{"compound": "Al/Mg(0001) (single adatom)", "method": "DFT-PBEsol", "remark": "the same calculation in r2SCAN+rVV10 missed its lab check on metal adatoms", "adatom adsorption energy, E_ads = E(slab+atom) − E(slab) − E(atom) [eV]": -2.298}
{"compound": "short-circuited TiC(111)/Pca2_1-ZrO2(001)/TiC(111) heterostructure with each electrode terminated by its Ti plane", "system": "8 cation monolayers, rocksalt TiC epitaxially strained to the ferroelectric, atomically sharp interfaces, monodomain, P referenced to the Fm-3m fluorite phase", "method": "RPBE on r²SCAN+rVV10 geometries", "remark": "the same calculation in r2SCAN+rVV10 missed its lab check; includes any change in the interface's bonding", "n-type Schottky barrier for P away from the electrode relative to P toward it [eV]": 0.12}
{"compound": "gaseous In(CF3)2", "system": "name: bis(trifluoromethyl)indium", "method": "binary-encounter-Bethe (BEB) theory on Hartree-Fock orbitals with an ωB97M-V threshold", "remark": "this method missed its lab check", "peak electron-impact total ionization cross section (TICS) [Å²]": 11.9}
{"compound": "Si3H8 adsorbate on tetragonal WSi2(112) (Si termination) precovered with CO at 9.6 nm⁻²", "system": "surface cell area 1.24 nm²", "method": "optB88-vdW//rev-vdW-DF2", "remark": "the same calculation in rev-vdW-DF2 missed its lab check on clean surfaces; the surface itself rearranges; the layer rearranges into a lower form than its reference; the layer has a lower arrangement that the search missed; the search may have missed a lower arrangement of the layer; may include a further rebuilding of the surface; the layer is metastable", "adsorption energy, with more negative values meaning stronger binding [eV]": -0.56, "E_ads − E_ads(clean surface), positive if weaker [eV]": 0.07}
{"compound": "clean β-Mo2N(001)", "system": "etch step *NH + HF(g) → F (on 1 Mo) + *NH-H (HF splitting its H-F bond; once the site has reacted with 1 HF), 1.44 nm² surface cell", "method": "rev-vdW-DF2//r²SCAN+rVV10", "remark": "not checked against measurements; a higher saddle may lie on the way; its electronic state is in doubt; r2SCAN+rVV10's magnetism here may be an artefact; the saddle covers only a later part of the step; the surface is metastable, as it has a lower form", "activation barrier relative to the adsorbed state [eV]": 0.81, "apparent activation barrier relative to the separated reactants [eV]": 0.02}
{"compound": "In2O3 (amorphous)", "system": "O atom (neighbours In at 2.07 Å (which has 4 O), In at 2.11 Å (5 O), In at 2.14 Å (5 O); 2.1 Å from the defect) at an O vacancy (charge +2; the missing O was bonded to 4 In; nearest metals In at 2.2 Å, In at 2.6 Å, In at 2.7 Å, In at 2.8 Å and In at 3.6 Å), smeared by 1 eV, energy axis anchored to the peak position measured for ZnO", "method": "r²SCAN with half a core hole", "remark": "such values missed their lab check; a learned potential made the glass; includes a lasting rearrangement of the glass", "E_onset (O K-edge, σ = 0.25 Mb) [eV]": 531.44, "normalized first moment of the O K-edge XAS spectrum over 528–548 eV [eV]": 537.96, "position of the 1st of 3 absorption peaks at the O K edge [eV]": 533.9, "energy of the 2nd of 3 peaks in the O K-edge XANES [eV]": 536.5, "energy of the 3rd of 3 peaks in the O K-edge XAS spectrum [eV]": 538.7}
{"compound": "clean (2 × 1) Si(001) surface", "system": "band of the Si-Si stretch of SiH bonded to two Cl and Si (mixed with the symmetric Si-Cl stretch of Cl bonded to Si; motion of the slab's own bonds; one mode per cell) at the reacting site after the step SiH2Cl2(g) → SiHCl2* + H* (at the two atoms of one dimer (bare Si and bare Si)), cell area 2.4 nm²", "method": "DFT-PBEsol", "remark": "the product may have lower forms", "harm. freq. [1/cm]": 437}
{"compound": "β-Ga2O3", "space_group": "C2/m", "system": "Be on Ga's site next to Fe on Ga's site, charge 0, at a 6-fold site of Ga and a 4-fold site of Ga, C1 symmetry, atom: the defect's Be, with 3 O as neighbours", "method": "DFT-r2SCAN", "Einstein frequency along the stiffest axis (all other atoms fixed) [1/cm]": 797, "middle principal Einstein frequency of the atom with the rest of the lattice held fixed [1/cm]": 713, "lowest vibrational wavenumber from the single-atom partial Hessian (all other atoms frozen) [1/cm]": 370}